DFT results

| Crystal | Symmetry | Functional | Result |
|---|---|---|---|
| Sr₂InSi | Amm2, orthorhombic | r2SCAN | electronic density of states near the Fermi level (within about 0.4 eV) 0.366 states/eV per atom |
| Hf2Sn2S7Te | Cm | r2SCAN+D3(BJ) | avg. distance from Sn to its 6 NNs 2.611 Å |